Q: What does r2SCAN+rVV10 give for the band of the C-H stretch of CH bonded to two C and Hf (5 modes per cell) at the reacting site before the step O-Hf(C5H5)(OH)2* + H2O → O-Hf(OH)3* + CpH (earlier: HfCp(NMe2)3 binds at O-H and loses NMe2 as HNMe2, then H2O replaces the grafted group's NMe2 with OH, releasing HNMe2 (twice)) on SiO₂(101) (α-cristobalite, 4.9 single silanols/nm²) (in-plane cell area of 1.6 nm²) (remark: such values missed their lab check in r2SCAN+rVV10)?
A: The position of the band's lowest-lying mode in the harmonic approximation is 3196 cm^-1 and the position of the band's highest-lying mode in the harmonic approximation is 3227 cm^-1.

Task: estimate the r2SCAN+rVV10 result for the band of the bend of OH bonded to Al (mixed with the Al-O stretch of OH bonded to Al; 3 modes per cell) at the reacting site before the step O-H* + Hf(NMe2)4 → O-Hf(NMe2)3* + HNMe2 on AlN(101̄0) with 1 ML OH atop surface Al and 1 ML H atop surface N (one per site) (in-plane cell area of 0.9 nm²).
Answer: position of the band's lowest-lying mode in the harmonic approximation 799 cm^-1 and position of the band's highest-lying mode in the harmonic approximation 839 cm^-1

Task: estimate the r2SCAN+rVV10 result for the band of the rock of CH3 bonded to Si (mixed with the antisymmetric Si-C stretch of CH3 bonded to Si; the 3rd highest in wavenumber of 3 such; 3 modes per cell) at the reacting site after the step SiMe3(NMe2) → SiMe3* + NMe2* on Ru(0001) covered by a quarter monolayer of hcp-hollow O in a (2×2) structure (in-plane cell area of 1.0 nm²) (remark: such values missed their lab check in r2SCAN+rVV10; the product may have lower forms).
Answer: position of the band's lowest-lying mode in the harmonic approximation 662 cm^-1 and position of the band's highest-lying mode in the harmonic approximation 695 cm^-1

Task: estimate the r2SCAN+rVV10 result for the band of the scissor of NH2 bonded to Si (2 modes per cell) at the reacting site after the step N-H* + Si(nPr)(OMe)3 → N-Si(nPr)(OMe)2* + MeOH on NH₂/NH-terminated β-Si₃N₄(0001) (6.0 NH₂ nm⁻², 6.0 NH nm⁻²) (in-plane cell area of 1.5 nm²) (remark: such values missed their lab check in r2SCAN+rVV10; the product may have lower forms).
Answer: position of the band's lowest-lying mode in the harmonic approximation 1524 cm^-1 and position of the band's highest-lying mode in the harmonic approximation 1530 cm^-1

Q: What does r2SCAN+rVV10 give for the band of the antisymmetric deformation of CH3 bonded to Pt (mixed with the antisymmetric deformation of CH3 bonded to two Mo and Pt; 2 modes per cell) at the reacting site after the step Pt(MeCp)Me3 → Pt(MeCp)Me2* + Me* on bare molybdenum (110) substrate (in-plane cell area of 1.1 nm²) (remark: such values missed their lab check in r2SCAN+rVV10; other bonds also changed, which the equation doesn't show; the product may have lower forms)?
A: The position of the band's lowest-lying mode in the harmonic approximation is 1439 cm^-1 and the position of the band's highest-lying mode in the harmonic approximation is 1460 cm^-1.

Q: What does r2SCAN+rVV10 give for the band of the Al-O stretch of OH bonded to two Al (the higher in wavenumber of 2 such; 3 modes per cell) at the reacting site after the step O-H* + Hf(MeCp)2Me(OMe) → O-Hf(MeCp)2(OMe)* + CH4 on hydroxylated α-Al₂O₃(0001) (15.3 bridging OH/nm²) (in-plane cell area of 1.4 nm²) (remark: such values missed their lab check in r2SCAN+rVV10; the product may have lower forms)?
A: The position of the band's lowest-lying mode in the harmonic approximation is 693 cm^-1 and the position of the band's highest-lying mode in the harmonic approximation is 724 cm^-1.

Task: estimate the r2SCAN+rVV10 result for the band of the rock of CH3 bonded to Si (2 modes per cell) at the reacting site after the step SiH3CH3(g) → SiH3* + CH3* (at two bonded surface atoms (bare Si and bare Si)) on Si(110) slab with H atoms on the remaining surface sites (in-plane cell area of 1.3 nm²) (remark: the product may have lower forms).
Answer: position of the band's lowest-lying mode in the harmonic approximation 774 cm^-1 and position of the band's highest-lying mode in the harmonic approximation 780 cm^-1